| Crystal | System | Theory | Remark | Result |
|---|---|---|---|---|
| aqueous acid attack by H3O⁺ on cluster-modeled SiO2 (Si(OH)F2-OSiH3) with hydrolytic Si-O bond rupture | microsolvated by 6 extra waters, 1 mol/L etchant, associative route | PBE0-D3(BJ)/SMD//B3LYP-D4 | this method missed its lab check; the change with temperature is unreliable; probably too high, as the hydronium must stay beside the bond | log10 of the Eyring rate per bond in s⁻¹ (80 °C, 1 mol/L of etchant) 2.5; log10 of the Eyring rate per bond in s⁻¹ (160 °C, 1 mol/L of etchant) 2.3 |
| Si-O scission by HF with HCl (aqueous, SiO2 modeled as the cluster Si(OSiH3)3-OSiH3) | 3 extra explicit H2O, [preassociated etchant] = 1 M, associative mechanism | PBE0-D3(BJ)/SMD//B3LYP-D4 | this method missed its lab check; the change with temperature is unreliable | log10 of the Eyring rate per bond in s⁻¹ (80 °C, 1 mol/L of preassociated etchant) -0.4 |
| Ge-Ge bond cleavage by HF in the germanium cluster model Ge(GeH3)(OH)2-GeH3 in water | 1 extra explicit H2O, 1 M etchant, direct path, no adduct | ωB97M-V/C-PCM//B3LYP-D4 | this method missed its lab check; the change with temperature is unreliable; ωB97M-V's barriers for Ge and SiGe are far above those from measured etch rates | log10 of the Eyring rate per bond in s⁻¹ (80 °C, 1 mol/L of etchant) -16.9 |
| SiH(SiH3)2-H + HO2⁻ reaction (aqueous Si-H oxidation, cluster model of Si) | no additional explicit water molecules, 1 M etchant, stepwise oxidation | LC-ωPBE-D3(BJ)/SMD//B3LYP-D4 | this method missed its lab check; the change with temperature is unreliable; with so few waters the barrier may be far off | log10 of the Eyring rate per bond in s⁻¹ (80 °C, 1 mol/L of etchant) 0.2 |